Calculated properties

At the HSE06 level, K5Se3 [I4/m, #87] shows a theoretical E_gap of 1.59 eV.

At the HSE06 level, Ce5Gd2O13 [R3m, #160] shows a theoretical E_gap of 2.75 eV.